HfO4Zr (Pc), interstitial H next to F substituting for O, O position, neighbour shell 1 Hf + 2 Zr averaging 2.11 Å, spin moment 1 μB at q = +1, 0 μB at q = 0, metastable at q = +1 by HISS (remark: one charge is never the lowest (negative U); this method missed its lab check) → transition level above valence band (+1/0) 2.51 eV, transition level below conduction band (+1/0) 3.98 eV
clean Au(111), band of the rock of CH3 bonded to Si (mixed with the antisymmetric Si-C stretch of CH3 bonded to Si; the 3rd highest in wavenumber of 3 such; 2 modes per cell) at the reacting site after the step SiMe3(NMe2) → SiMe3* + NMe2*, computational cell 1.2 nm² in area by r2SCAN+rVV10 (remark: such values missed their lab check in r2SCAN+rVV10; the real surface's full reconstruction is left out; the product may have lower forms) → harmonic wavenumber of the band's lowest mode 666 cm-1, harmonic wavenumber of the band's highest mode 681 cm-1